Computed values

P at the coincidence interface of Ir(111) with two sheets of graphene, most favourable site, one solute atom every 0.83 nm², surface cells coinciding 13:16, rotation angle 13.9°, graphene strained -0.5%/-0.5%
functional: r2SCAN+rVV10
remark: an idealized interface, with no sites tried inside the graphene
closest P-Ir separation at the solute atom: 2.20 angstrom
closest P-C separation at the solute atom: 2.40 angstrom
atoms-in-molecules (AIM) charge of the P solute atom: 0.36 e
μ_Hirshfeld(P solute): 0.00 μ_B
Voronoi volume of the P solute: 15.6 Å3